Calculations on a vacancy on the Al sublattice adjacent to a Ge substitutional on Al in wurtzite aluminum nitride (space group P6₃mc) (charge -1, spin 1/2, about Cs symmetry, nucleus: Al with 4 N at 1.89 to 1.91 Å, 2.79 Å from the atom with the most spin) with r2SCAN on HSE06 geometries (remark: the isotropic part lacks core polarization) yield a ²⁷Al isotropic hyperfine coupling constant of 2.96 MHz and a ²⁷Al dipolar hyperfine coupling b (A∥ = a_iso + 2b) of 0.32 MHz.